Crystal & Space group & Functional & Remark & Result \\
\hline
ordered ZnS0.5Se0.5 & P-4m2 & r2SCAN+D3(BJ) & doubtful: it includes the strain energy of another functional's geometry & ΔE_f -0.93 eV per atom \\
TlPbBr3 & R-3c & LAK & doubtful: it includes the strain energy of another functional's geometry & ΔE (vs. Pnma phase) 41.66 meV atom⁻¹ \\